Task: estimate the PET-OMAD-S (machine-learned potential) result for InGaAl2P2Sb2 (#8).
Answer: volume 25.5 Å³/atom